Compound  Space group  Functional  r2SCAN energy change on adsorption of H2O without dissociation [eV]
CoNi9 (010) surface  Cmcm  r²SCAN  -0.54
Fe3Co14Ni6B6 (0001) surface  R-3m  r²SCAN  -0.71
Th3As5S (30-2) surface  P21/c  r²SCAN  -1.02
Ti3TaN4 (100) surface  Pm-3m  r²SCAN  -0.70
Ni6BP2 (10-10) surface  P-62m  r²SCAN  -0.55
Pd7Tl (001) surface  P4/mmm  r²SCAN  -0.43
Rb2MgAlGe2 (010) surface  Pccm  r²SCAN  -0.62
NiPd4Pt8Al (0001) surface  R-3m  r²SCAN  -0.38